Simulation summary

1. [ZnI(H2O)5]+ in water, octahedral, spin multiplicity 1: B3LYP-D4/C-PCM with 12 explicit outer waters ⟨d(Zn–I)⟩ 2.829 Å, d_avg(Zn–OH₂) 2.160 Å, count of donated hydrogen bonds to outer-sphere water 10, number of hydrogen bonds donated to the solute by outer-shell water molecules 5